First-principles data

compound & symmetry & system & theory & result \\
\hline
MnAl2Te4 & I-42m & +5.4% shear strain between [001] and [100] & PBEsol & average electron effective mass 0.72 m_e \\
CuAlCl2Br2 & Cm & - & PBE+D3(BJ) & V/N 23.2 Å³/atom \\